Simulation summary

r2SCAN-D4//PBE0-D3(BJ) predicts that the gas-phase reaction SiF4(py) → SiF4 + pyridine (py: pyridine) (remark: not checked against measurements) has a bond dissociation enthalpy at 298 K of 42.9 kJ/mol.
ωB97M-V//PBE0-D3(BJ) gives the gas-phase reaction Si(OH) → Si + OH (remark: not checked against measurements) a bond dissociation enthalpy at 298 K of 496.9 kJ/mol, a Gibbs free energy of reaction at 298 K and 1 bar of 463 kJ/mol, a Gibbs free energy of reaction at 500 K and 1 bar of 440 kJ/mol and a Gibbs free energy of reaction at 700 K and 1 bar of 416 kJ/mol.
r2SCAN-D4//PBE0-D3(BJ) gives the gas-phase reaction BiCl3 → BiCl2 + Cl (remark: not checked against measurements) a bond dissociation enthalpy at 298 K of 304.6 kJ/mol.
ωB97M-V//PBE0-D3(BJ) gives the gas-phase reaction BH2Br → BHBr + H (remark: not checked against measurements) a bond dissociation enthalpy at 298 K of 441.1 kJ/mol, a Gibbs free energy of reaction at 298 K and 1 bar of 405 kJ/mol, a Gibbs free energy of reaction at 500 K and 1 bar of 380 kJ/mol and a Gibbs free energy of reaction at 700 K and 1 bar of 354 kJ/mol.